Calculated properties

| Compound | Space group | Theory | Computed minimum vertical band gap [eV] |
|---|---|---|---|
| PbZn5S6 | P3m1 | revPBE | 1.391 |